Calculated properties

Calculations on HfO2(100) (Pca2_1) on top of Ta(100) (Im-3m) with r²SCAN+rVV10 (remark: this method missed its lab check) yield an out-of-plane static permittivity of the film's bulk crystal of 18.5 and a bulk ε∞ of the film material along the surface normal of 4.67.
Calculations on ZrO2(210) (Pca2_1) on top of Ti(0001) (P6_3/mmc) with r²SCAN+rVV10 (remark: this method missed its lab check) yield an out-of-plane static permittivity of the film's bulk crystal of 22.7 and a bulk ε∞ of the film material along the surface normal of 5.02.
With r²SCAN+rVV10, we obtain for HfO2(10-1) (P2_1/c) on top of Pt(100) (Fm-3m) (remark: this method missed its lab check) an out-of-plane static permittivity of the film's bulk crystal of 16.1 and a bulk ε∞ of the film material along the surface normal of 4.43.
Calculations on MgO(100) (Fm-3m) on top of Ni(111) (Fm-3m) with r²SCAN+rVV10 (remark: this method missed its lab check) yield an out-of-plane static permittivity of the film's bulk crystal of 9.38 and a bulk ε∞ of the film material along the surface normal of 3.01.
Calculations on MgO(100) (Fm-3m) on top of NiAl(110) (Pm-3m) with r²SCAN+rVV10 (remark: this method missed its lab check) yield an out-of-plane static permittivity of the film's bulk crystal of 9.38 and a bulk ε∞ of the film material along the surface normal of 3.01.
With r²SCAN+rVV10, we obtain for CaZrO3(010) (Pnma) on top of Fe(100) (Im-3m) (remark: this method missed its lab check) an out-of-plane static permittivity of the film's bulk crystal of 49.4 and a bulk ε∞ of the film material along the surface normal of 4.23.
Calculations on Si2CN4(100) (Aea2) on top of Ta(100) (Im-3m) with r²SCAN+rVV10 (remark: this method missed its lab check) yield an out-of-plane static permittivity of the film's bulk crystal of 5.17 and a bulk ε∞ of the film material along the surface normal of 2.85.
With r²SCAN+rVV10, we obtain for Fm-3m CaF2(110) on Pnma SrRuO3(100) (remark: this method missed its lab check) an out-of-plane static permittivity of the film's bulk crystal of 7.05 and a bulk ε∞ of the film material along the surface normal of 2.20.
With r²SCAN+rVV10, we obtain for Si2N2O(100) (Cmc2_1) on top of TiAl(101) (P4/mmm) (remark: this method missed its lab check) an out-of-plane static permittivity of the film's bulk crystal of 5.38 and a bulk ε∞ of the film material along the surface normal of 3.03.
With r²SCAN+rVV10, we obtain for Fd-3m La2Zr2O7(110) on P63/mmc Ti(0001) (remark: this method missed its lab check) an out-of-plane static permittivity of the film's bulk crystal of 28.1 and a bulk ε∞ of the film material along the surface normal of 4.48.
Calculations on TeO2(101) (P4_12_12) on top of Ti(10-10) (P6_3/mmc), which rearranged with r²SCAN+rVV10 (remark: this method missed its lab check) yield an out-of-plane static permittivity of the film's bulk crystal of 21.9 and a bulk ε∞ of the film material along the surface normal of 5.22.
Calculations on Zr3GeO8(101) (I-42m) on top of WN(0001) (P-6m2) with r²SCAN+rVV10 (remark: this method missed its lab check) yield an out-of-plane static permittivity of the film's bulk crystal of 24.4 and a bulk ε∞ of the film material along the surface normal of 4.86.
Calculations on P21/c La2Si2O7(011), distorted by relaxation, on Fm-3m Pd(110) with r²SCAN+rVV10 (remark: this method missed its lab check) yield an out-of-plane static permittivity of the film's bulk crystal of 11.3 and a bulk ε∞ of the film material along the surface normal of 3.26.
With r²SCAN+rVV10, we obtain for BN(0001) (P6_3/mmc) on top of TiAl(101) (P4/mmm) (remark: this method missed its lab check) an out-of-plane static permittivity of the film's bulk crystal of 3.34 and a bulk ε∞ of the film material along the surface normal of 2.77.
With r²SCAN+rVV10, we obtain for BaF2(111) (Fm-3m) on top of Co(0001) (P6_3/mmc) (remark: this method missed its lab check) an out-of-plane static permittivity of the film's bulk crystal of 7.33 and a bulk ε∞ of the film material along the surface normal of 2.30.
Calculations on YAlO3(001) (Pnma) on top of Rh(110) (Fm-3m) with r²SCAN+rVV10 (remark: this method missed its lab check) yield an out-of-plane static permittivity of the film's bulk crystal of 17.1 and a bulk ε∞ of the film material along the surface normal of 3.94.